Computed values

At the r2SCAN meta-GGA level, Ga1 In4 Sr1 (Cmcm) shows a ρλ product along the least favorable axis of 23.9 ×10⁻¹⁶ Ω m².
According to r2SCAN meta-GGA, MnIn4SnS8 (R3m) has a ρλ product along the least favorable axis of 123 ×10⁻¹⁶ Ω m² and a transport spin polarization of 45 %.
According to r2SCAN+rVV10, Ba4 I4 S1 (C2/m) has a ρλ product along the least favorable axis of 104 ×10⁻¹⁶ Ω m².
At the r2SCAN meta-GGA level, Mg3 Pd2 Y2 (C2/m) shows a ρλ product along the least favorable axis of 25.7 ×10⁻¹⁶ Ω m².
According to r2SCAN meta-GGA, C3 Ga3 Nb4 Zr2 (C2/c) has a ρλ product along the least favorable axis of 50.9 ×10⁻¹⁶ Ω m².
According to r2SCAN meta-GGA, Au1 Ba1 Ga3 (I4mm) has a ρλ product along the least favorable axis of 23.0 ×10⁻¹⁶ Ω m².
At the r2SCAN meta-GGA level, B2 Co5 Mg2 Zn1 (P4/mbm) shows a ρλ product along the least favorable axis of 32.4 ×10⁻¹⁶ Ω m² and a transport spin polarization of 41 %.
According to r2SCAN meta-GGA, PtCu7Zn4 (P-1) has a ρλ product along the least favorable axis of 10.1 ×10⁻¹⁶ Ω m².